| Compound | Symmetry | Functional | Remark | ΔE_mix vs. C2/m PbMg4S3Se2 and C2/m PbMg4Te3Se2 [meV per atom] |
|---|---|---|---|---|
| PbMg4TeS2Se2 | Cm | HSE | doubtful: it includes the strain energy of another functional's geometry | 4.680 |